First-principles data

Task: estimate the GGA-PBE result for Ni2CoF6 (P312).
Answer: net spin moment 0.3 Bohr magnetons per atom

Q: What does r2SCAN+rVV10 give for ordered ThSe1.5S0.5 (Pmc21)?
A: The heat of formation is -2.1 eV/atom.

Q: What does r2SCAN+U give for Mn2PdF6 (P42/mnm)?
A: The net spin moment is 0.0 Bohr magnetons per atom.

Task: estimate the r2SCAN+U result for Na2CrTiO4 (C2/m).
Answer: calculated smallest direct gap 1.55 eV